Calculated properties

Sb₃Se₂ (space group R3̄m), -2.4% biaxial strain in the (0001) plane by DFT-HSE06 => lowest zone-center optical phonon frequency (negative if imaginary) 32.12 cm-1
TiW₃ (space group P4/mmm) by DFT-PBEsol => lowest zone-center optical phonon frequency (negative if imaginary) 141.1 cm-1
NiAs-type baria (space group P6₃/mmc) by PET-OMat-S (machine-learned potential) => lowest zone-center optical phonon frequency (negative if imaginary) 78.02 cm-1
TiCoIrAl (space group Pmmm) by DFT-PBEsol => lowest zone-center optical phonon frequency (negative if imaginary) 141.1 cm-1
ordered Cd₀.₂Zn₀.₈Te (space group P3m1), +2% biaxial strain in the (0001) plane by DFT-PBEsol => lowest zone-center optical phonon frequency (negative if imaginary) 15.39 cm-1
ThNBr (space group P4/nmm), -1.5% biaxial strain in the (001) plane by DFT-PBEsol (remark: doubtful: it relaxed to a cell whose proportions differ from the given one's by over 8%) => lowest zone-center optical phonon frequency (negative if imaginary) 80.14 cm-1
Zr₃CoZn₂ (space group P4/mmm) by HSEsol (remark: not the ground state; doubtful) => lowest zone-center optical phonon frequency (negative if imaginary) 59.22 cm-1
Na₂ThAs₂ (space group P3̄m1) by DFT-HSE06 => lowest zone-center optical phonon frequency (negative if imaginary) 101.0 cm-1
TaMnCoAl (space group F4̄3m) by DFT-PBEsol => lowest zone-center optical phonon frequency (negative if imaginary) 205.0 cm-1, lattice thermal conductivity at 300 K, averaged over x, y and z 22.46 W/m·K, isotropic average of the lattice thermal conductivity tensor at 300 K in the absence of isotopic disorder 22.46 W/m·K
CaPd₂AsP₃ (space group Imm2), +2.4% biaxial strain in the (001) plane by BEEF-vdW => lowest zone-center optical phonon frequency (negative if imaginary) 29.42 cm-1
CsNa₂BiBr₆ (space group R3) by DFT-r2SCAN => lowest zone-center optical phonon frequency (negative if imaginary) 29.43 cm-1, average electronic part of the relative permittivity 3.227, long-wavelength refractive index n∞ averaged over polarisation directions 1.796, birefringence n∥ − n⊥ relative to the optic axis -0.017
Hf₂WAl₃ (space group R3̄m) by SevenNet-l3i5 (machine-learned potential) => lowest zone-center optical phonon frequency (negative if imaginary) 67.79 cm-1
ZnCd₂Se₃ (space group P3m1), -3% uniaxial strain along [0001] by DFT-PBEsol => lowest zone-center optical phonon frequency (negative if imaginary) 22.14 cm-1
CuMn2InS4 (space group I-42m) by B3LYP => lowest zone-center optical phonon frequency (negative if imaginary) 75.77 cm-1
TlGaSSe (space group C2/m), -3% uniaxial strain along [100] by r2SCAN+rVV10 => lowest zone-center optical phonon frequency (negative if imaginary) 30.99 cm-1
ordered Mg₀.₆Hg₀.₄Te (space group R3m) by PET-MAD-S 1.6 (machine-learned potential) => lowest zone-center optical phonon frequency (negative if imaginary) 15.14 cm-1